Computed values

Task: estimate the r2SCAN result for a Ga atom (bonded to 4 O; 3.60 Å from the defect) at an O vacancy holding two H (charge 0; as two H on metals; the missing O was bonded to 2 In, 1 Ga and 1 Zn; nearest metals In at 2.1 Å, Zn at 2.2 Å, Ga at 2.3 Å, In at 2.6 Å and Zn at 3.0 Å) in amorphous form of InGaZnO₄ (remark: such values missed their lab check; a learned potential made the glass).
Answer: ⁷¹Ga quadrupole coupling C_Q (eQV_zz/h) 7.4 MHz and asymmetry parameter η of the electric field gradient tensor 0.43

Q: What does scalar-relativistic r2SCAN give for an isolated system of one neutral titanium atom and one neutral rhodium atom (lowest electronic state located, positive if the negative end points away from Rh)?
A: The dipole at 0.6 Å internuclear separation is -3.08 D, the dipole at 0.7 Å internuclear separation is -2.40 D, the dipole at 0.8 Å internuclear separation is -2.36 D, the dipole at 0.9 Å internuclear separation is -2.82 D, the dipole at 1 Å internuclear separation is -3.22 D and the dipole at 1.1 Å internuclear separation is -3.27 D.

Q: What does PBEsol on HSE06 geometries give for the model's 4 Al atoms bonded to four O and one N in the amorphous Al2SiO5 in a stack of Al₂SiO₅/GaN(0001) stack (remark: atoms' shifts narrowly missed their lab check; one small model of the interface; the frozen core made Al's shifts 12% off in test molecules)?
A: The site-averaged Al 2p XPS binding energy shift from the mean peak position inside the amorphous Al₂SiO₅ (initial-state approximation) is -0.20 eV, the minimum Al 2p binding-energy shift in the initial-state approximation, referenced to the mean line inside the amorphous Al₂SiO₅ layer is -0.86 eV and the maximum initial-state Al 2p core-level shift relative to the mean line inside the amorphous Al₂SiO₅ is 0.37 eV.

Task: estimate the r2SCAN+rVV10 result for parallel-stacked bilayer MoSe₂ in AbA BcB registry (εxx = εyy = +2%, atomic planes listed from the bottom, A/B/C for anions and a/b/c for cations) (remark: not checked against measurements).
Answer: interlayer distance between facing atomic planes 3.217 Å, potential step (top vacuum minus bottom vacuum) -54.8 mV, interlayer shear frequency ωS in the rigid-layer model 16.9 1/cm, LB mode frequency (rigid-layer approximation) 28.9 1/cm, valence band splitting at the K point (top two bands) 59 meV and change in average atomic-site electrostatic potential from the bottom layer to the top layer -53.3 mV